{"compound": "solution reaction H2O2 + Hf(OH)3(NHHf(OH)3) → Hf(OH)3(OOH) + Hf(OH)3(NH2) (solvent: water)", "system": "purely implicit solvation in pure water, undissociated molecules at 1 M", "method": "LC-ωPBE-D3(BJ)/SMD//B3LYP-D4", "remark": "checked against only a few measurements", "Gibbs free energy of reaction at 25 °C [kJ mol⁻¹]": -56.1}
{"compound": "H2O2 + Si(GeH3)3(OSiH3) → H2O + Si(GeH3)2(OGeH3)(OSiH3) (in water)", "system": "purely implicit solvation in pure water, undissociated molecules at 1 M", "method": "LC-ωPBE-D3(BJ)/SMD//B3LYP-D4", "remark": "checked against only a few measurements", "Gibbs free energy of reaction at 25 °C [kJ mol⁻¹]": -440.1}
{"compound": "the aqueous reaction HF + Ge(OH)(GeH3)2(SiH3) → GeF(OH)(GeH3)2 + SiH4", "system": "undissociated molecules at 1 mol/L in pure water, no explicit solvent", "method": "ωB97M-V/C-PCM//B3LYP-D4", "remark": "checked against only a few measurements", "Gibbs free energy of reaction at 25 °C [kJ mol⁻¹]": -57.7}
{"compound": "NH3 + SiH(SiH3)3 → Si(NH2)(SiH3)3 + H2 (in water)", "system": "purely implicit solvation in pure water, undissociated molecules at 1 M", "method": "r2SCAN-D4/SMD//B3LYP-D4", "remark": "checked against only a few measurements", "Gibbs free energy of reaction at 25 °C [kJ mol⁻¹]": -1.9}
{"compound": "SiF(NHSiH3)3 + H2O → SiH3(NH2) + SiF(OH)(NHSiH3)2 (in water)", "system": "purely implicit solvation in pure water, undissociated molecules at 1 M", "method": "PBE0-D3(BJ)/SMD//B3LYP-D4", "remark": "checked against only a few measurements", "Gibbs free energy of reaction at 25 °C [kJ mol⁻¹]": -30.3}
{"compound": "SiHF2(GeH3) + H2O2 → SiHF2(OGeH3) + H2O (in water)", "system": "purely implicit solvation in pure water, undissociated molecules at 1 M", "method": "r2SCAN-D4/SMD//B3LYP-D4", "remark": "checked against only a few measurements", "Gibbs free energy of reaction at 25 °C [kJ mol⁻¹]": -471.6}
{"compound": "Si(CH3)2(NH2)(NHSiH3) + HF → SiF(CH3)2(NH2) + SiH3(NH2) (in water)", "system": "purely implicit solvation in pure water, undissociated molecules at 1 M", "method": "r2SCAN-D4/SMD//B3LYP-D4", "remark": "checked against only a few measurements; the continuum hydrates HF too weakly", "Gibbs free energy of reaction at 25 °C [kJ mol⁻¹]": -91.3}
{"compound": "solution reaction HF + Ge(OH)3(NHGe(OH)3) → Ge(OH)3(NH2) + GeF(OH)3 (solvent: water)", "system": "purely implicit solvation in pure water, undissociated molecules at 1 M", "method": "LC-ωPBE-D3(BJ)/SMD//B3LYP-D4", "remark": "checked against only a few measurements; the continuum hydrates HF too weakly", "Gibbs free energy of reaction at 25 °C [kJ mol⁻¹]": -41.1}
{"compound": "HF + SiH(OH)(GeH3)2 → SiF(OH)(GeH3)2 + H2 (in water)", "system": "purely implicit solvation in pure water, undissociated molecules at 1 M", "method": "ωB97M-V/C-PCM//B3LYP-D4", "remark": "checked against only a few measurements", "Gibbs free energy of reaction at 25 °C [kJ mol⁻¹]": -113.0}
{"compound": "CH3C(O)OOH + GeHF(SiH3)2 → CH3COOH + GeHF(SiH3)(OSiH3) (in water)", "system": "purely implicit solvation in pure water, undissociated molecules at 1 M", "method": "DLPNO-CCSD(T)/CBS//B3LYP-D4 plus ωB97M-V/SMD solvation", "remark": "checked against only a few measurements", "Gibbs free energy of reaction at 25 °C [kJ mol⁻¹]": -452.4}
{"compound": "aqueous-phase reaction between H3PO4 and Ge(OH)(GeH3)3 giving P(O)(OH)2(OGe(GeH3)3) and H2O", "system": "purely implicit solvation in pure water, undissociated molecules at 1 M", "method": "ωB97M-V/SMD//B3LYP-D4", "remark": "checked against only a few measurements", "Gibbs free energy of reaction at 25 °C [kJ mol⁻¹]": -17.3, "electronic energy change of the reaction [kJ mol⁻¹]": -40.3}
{"compound": "Br2 + InCl2(SbH2)(H2O) → SbH2Br + InBrCl2(H2O) (in water)", "system": "purely implicit solvation in pure water, undissociated molecules at 1 M", "method": "LC-ωPBE-D3(BJ)/SMD//B3LYP-D4", "remark": "checked against only a few measurements", "Gibbs free energy of reaction at 25 °C [kJ mol⁻¹]": -224.7}
{"compound": "solution reaction H2O2 + Ge(OH)3(OGeF2(OH)) → GeF2(OH)(OOH) + Ge(OH)4 (solvent: water)", "system": "purely implicit solvation in pure water, undissociated molecules at 1 M", "method": "LC-ωPBE-D3(BJ)/SMD//B3LYP-D4", "remark": "checked against only a few measurements", "Gibbs free energy of reaction at 25 °C [kJ mol⁻¹]": 27.6}
{"compound": "the aqueous reaction HF + SiH(OH)2(SiH3) → SiHF(OH)2 + SiH4", "system": "undissociated molecules at 1 mol/L in pure water, no explicit solvent", "method": "PBE0-D3(BJ)/SMD//B3LYP-D4", "remark": "checked against only a few measurements; the continuum hydrates HF too weakly", "Gibbs free energy of reaction at 25 °C [kJ mol⁻¹]": -146.7}
{"compound": "aqueous reaction H2O + Al(OH)2(OAl(OH)2(H2O))(H2O) → Al(OH)3(H2O) + Al(OH)3(H2O)", "system": "purely implicit solvation in pure water, undissociated molecules at 1 M", "method": "DLPNO-CCSD(T)/CBS//B3LYP-D4 plus ωB97M-V/SMD solvation", "remark": "checked against only a few measurements", "Gibbs free energy of reaction at 25 °C [kJ mol⁻¹]": 34.5}
{"compound": "solution reaction HCl + Nb(O)(OH)2(NHNb(O)(OH)2) → Nb(O)(OH)2(NH2) + Nb(O)Cl(OH)2 (solvent: water)", "system": "purely implicit solvation in pure water, undissociated molecules at 1 M", "method": "LC-ωPBE-D3(BJ)/SMD//B3LYP-D4", "remark": "checked against only a few measurements", "Gibbs free energy of reaction at 25 °C [kJ mol⁻¹]": -85.0}